Computed values

Compound & Space group & Method & Result \\
\hline
CdCl5MnRb & C2/c & r2SCAN+U+rVV10 & me* (11° from [001]) 0.47 m₀; b-axis electron effective mass 0.66 m₀; electron effective mass at 11° from the normal to the bc plane 0.70 m₀ \\
F8Fr3Nb & I-42m & r2SCAN meta-GGA & ab-plane effective electron mass 12 m₀; electron m* (∥ c) 18 m₀ \\
Cu3S3Y & P-31m & r2SCAN meta-GGA & ab-plane effective electron mass 0.87 m₀; electron m* (∥ c) 1.4 m₀ \\
Yb(CO3)(OH) & P2_12_12_1 & r2SCAN meta-GGA & electron m* (∥ c) 29 m₀; electron effective mass along [100] 35 m₀ \\
C15H17NO3 & P21 & r2SCAN+rVV10 & electron mass 4° off the [101] direction 2.1 m₀; electron mass 3° off the [10−1] direction 4.8 m₀; b-axis electron effective mass 5.4 m₀ \\
BaFeHO5P & P2_12_12_1 & r2SCAN+U & b-axis electron effective mass 40 m₀ \\
AgF8Na2Zr & Cmmm & r2SCAN meta-GGA & electron effective mass along [100] 34 m₀ \\
CuP10 & P-1 & r2SCAN+rVV10 & electron mass 3° off the [01−1] direction 0.40 m₀; electron mass 10° off the [1−1−1] direction 0.64 m₀; electron effective mass at 4° from the a axis 1.2 m₀ \\
C20H6F8N6O6 & P-1 & r2SCAN+rVV10 & electron mass 10° off the [011] direction 4.8 m₀; electron mass 5° off the [01−1] direction 8.2 m₀; electron effective mass at 10° from the normal to the bc plane 11 m₀ \\
Ge3P3Rb2 & C2/m & r2SCAN+rVV10 & b-axis electron effective mass 0.50 m₀; electron effective mass at 14° from the normal to the bc plane 1.1 m₀; me* (14° from [001]) 2.4 m₀ \\
RbY(SO4)2 & P2/c & r2SCAN meta-GGA & b-axis electron effective mass 3.8 m₀; electron m* (∥ c) 27 m₀ \\
AgGe2InO6 & C2/c & r2SCAN meta-GGA & effective electron mass at 22° to the ab-plane normal 0.26 m₀; electron mass 3° off the [10−1] direction 0.31 m₀; b-axis electron effective mass 0.32 m₀ \\